According to transition-state theory on ωB97M-V//PBE0-D3(BJ), the gas-phase reaction Zr(iBu)(NMe2)3 → ZrH(NMe2)3 + Me2C=CH2 (remark: not checked against measurements) has a log10 k<sub>uni</sub> (s⁻¹) in the high-pressure limit at 200 °C of -0.6, a log10 k<sub>uni</sub> (s⁻¹) in the high-pressure limit at 300 °C of 1.8 and a log10 k<sub>uni</sub> (s⁻¹) in the high-pressure limit at 400 °C of 3.5.

According to transition-state theory on ωB97M(2)//PBE0-D3(BJ), the gas-phase reaction NbO(NMe2)3 → Nb(O)H(NMe2)2 + MeN=CH2 (remark: not checked against measurements) has a log10 k<sub>uni</sub> (s⁻¹) in the high-pressure limit at 200 °C of -8.1, a log10 k<sub>uni</sub> (s⁻¹) in the high-pressure limit at 300 °C of -4.4 and a log10 k<sub>uni</sub> (s⁻¹) in the high-pressure limit at 400 °C of -1.7.

At the transition-state theory on CCSD(T)//PBE0-D3(BJ) level, the gas-phase reaction Zr(NiPr2)(OMe)3 → ZrH(OMe)3 + iPrN=CMe2 (remark: not checked against measurements; the saddle lies below the separated products) shows a log10 k<sub>uni</sub> (s⁻¹) in the high-pressure limit at 200 °C of -5.5, a log10 k<sub>uni</sub> (s⁻¹) in the high-pressure limit at 300 °C of -2.3 and a log10 k<sub>uni</sub> (s⁻¹) in the high-pressure limit at 400 °C of -0.1.

At the transition-state theory on r²SCAN-D4//PBE0-D3(BJ) level, the gas-phase reaction SnMe(NMe2)3 → SnHMe(NMe2)2 + MeN=CH2 (remark: not checked against measurements) shows a log10 k<sub>uni</sub> (s⁻¹) in the high-pressure limit at 200 °C of -10.6, a log10 k<sub>uni</sub> (s⁻¹) in the high-pressure limit at 300 °C of -6.4 and a log10 k<sub>uni</sub> (s⁻¹) in the high-pressure limit at 400 °C of -3.4.

At the transition-state theory on ωB97M-V//PBE0-D3(BJ) level, the gas-phase reaction BCl2(NHiPr) → BCl2(NH2) + propene (remark: not checked against measurements) shows a log10 k<sub>uni</sub> (s⁻¹) in the high-pressure limit at 200 °C of -22.0, a log10 k<sub>uni</sub> (s⁻¹) in the high-pressure limit at 300 °C of -15.7 and a log10 k<sub>uni</sub> (s⁻¹) in the high-pressure limit at 400 °C of -11.3.

At the transition-state theory on ωB97M(2)//PBE0-D3(BJ) level, the gas-phase reaction Nb(NMe2)5 → NbH(NMe2)4 + MeN=CH2 (remark: not checked against measurements; the saddle lies below the separated products) shows a log10 k<sub>uni</sub> (s⁻¹) in the high-pressure limit at 200 °C of -3.4, a log10 k<sub>uni</sub> (s⁻¹) in the high-pressure limit at 300 °C of -0.5 and a log10 k<sub>uni</sub> (s⁻¹) in the high-pressure limit at 400 °C of 1.6.

At the transition-state theory on CCSD(T)//PBE0-D3(BJ) level, the gas-phase reaction Bi(OEt)3 → Bi(OH)(OEt)2 + C2H4 (remark: not checked against measurements) shows a log10 k<sub>uni</sub> (s⁻¹) in the high-pressure limit at 200 °C of -14.5, a log10 k<sub>uni</sub> (s⁻¹) in the high-pressure limit at 300 °C of -9.6 and a log10 k<sub>uni</sub> (s⁻¹) in the high-pressure limit at 400 °C of -6.1.

According to transition-state theory on ωB97M(2)//PBE0-D3(BJ), the gas-phase reaction Hf(NHEt)(NMe2)3 → HfH(NMe2)3 + HN=CHMe (remark: not checked against measurements; the saddle lies below the separated products) has a log10 k<sub>uni</sub> (s⁻¹) in the high-pressure limit at 200 °C of -5.4, a log10 k<sub>uni</sub> (s⁻¹) in the high-pressure limit at 300 °C of -2.2 and a log10 k<sub>uni</sub> (s⁻¹) in the high-pressure limit at 400 °C of 0.0.

According to transition-state theory on ωB97M(2)//PBE0-D3(BJ), the gas-phase reaction Hf(NMe2)4 → HfH(NMe2)3 + MeN=CH2 (remark: not checked against measurements; the saddle lies below the separated products) has a log10 k<sub>uni</sub> (s⁻¹) in the high-pressure limit at 200 °C of -7.0, a log10 k<sub>uni</sub> (s⁻¹) in the high-pressure limit at 300 °C of -3.5 and a log10 k<sub>uni</sub> (s⁻¹) in the high-pressure limit at 400 °C of -1.0.

At the transition-state theory on r²SCAN-D4//PBE0-D3(BJ) level, the gas-phase reaction Bi(NEt2)3 → Bi(NHEt)(NEt2)2 + C2H4 (remark: not checked against measurements) shows a log10 k<sub>uni</sub> (s⁻¹) in the high-pressure limit at 200 °C of -12.8, a log10 k<sub>uni</sub> (s⁻¹) in the high-pressure limit at 300 °C of -8.3 and a log10 k<sub>uni</sub> (s⁻¹) in the high-pressure limit at 400 °C of -5.0.

According to transition-state theory on CCSD(T)//PBE0-D3(BJ), the gas-phase reaction GaCl2(NHiPr) → GaCl2(NH2) + propene (remark: not checked against measurements) has a log10 k<sub>uni</sub> (s⁻¹) in the high-pressure limit at 200 °C of -20.9, a log10 k<sub>uni</sub> (s⁻¹) in the high-pressure limit at 300 °C of -14.9 and a log10 k<sub>uni</sub> (s⁻¹) in the high-pressure limit at 400 °C of -10.6.

At the transition-state theory on PBE0-D3(BJ) level, the gas-phase reaction AlH2(tBu) → AlH3 + Me2C=CH2 (remark: not checked against measurements) shows a log10 k<sub>uni</sub> (s⁻¹) in the high-pressure limit at 200 °C of 0.3, a log10 k<sub>uni</sub> (s⁻¹) in the high-pressure limit at 300 °C of 2.5 and a log10 k<sub>uni</sub> (s⁻¹) in the high-pressure limit at 400 °C of 4.0.

At the transition-state theory on ωB97M-V//PBE0-D3(BJ) level, the gas-phase reaction HfCp(NMe2)3 → HfCpH(NMe2)2 + MeN=CH2 (remark: not checked against measurements) shows a log10 k<sub>uni</sub> (s⁻¹) in the high-pressure limit at 200 °C of -8.5, a log10 k<sub>uni</sub> (s⁻¹) in the high-pressure limit at 300 °C of -4.8 and a log10 k<sub>uni</sub> (s⁻¹) in the high-pressure limit at 400 °C of -2.2.

At the transition-state theory on CCSD(T)//PBE0-D3(BJ) level, the gas-phase reaction AsH2(OiPr) → AsH2(OH) + propene (remark: not checked against measurements) shows a log10 k<sub>uni</sub> (s⁻¹) in the high-pressure limit at 200 °C of -14.5, a log10 k<sub>uni</sub> (s⁻¹) in the high-pressure limit at 300 °C of -9.5 and a log10 k<sub>uni</sub> (s⁻¹) in the high-pressure limit at 400 °C of -6.0.

According to transition-state theory on ωB97M-V, the gas-phase reaction BH2(OMe) → BH3 + HCHO (remark: not checked against measurements; the saddle lies below the separated products) has a log10 k<sub>uni</sub> (s⁻¹) in the high-pressure limit at 200 °C of -12.4, a log10 k<sub>uni</sub> (s⁻¹) in the high-pressure limit at 300 °C of -7.8 and a log10 k<sub>uni</sub> (s⁻¹) in the high-pressure limit at 400 °C of -4.5.

According to transition-state theory on PBE0-D3(BJ), the gas-phase reaction Y(nPr)3 → YH(nPr)2 + propene (remark: not checked against measurements; the saddle lies below the separated products) has a log10 k<sub>uni</sub> (s⁻¹) in the high-pressure limit at 200 °C of 5.9, a log10 k<sub>uni</sub> (s⁻¹) in the high-pressure limit at 300 °C of 7.2 and a log10 k<sub>uni</sub> (s⁻¹) in the high-pressure limit at 400 °C of 8.2.